{"compound": "monoclinic Cu2Mg3O5", "space_group": "C2/m, No. 12", "method": "r2SCAN+U", "mass density [g/cm³]": 4.58, "decomposition energy ΔEd (compound minus competing phases) [meV/atom]": 304}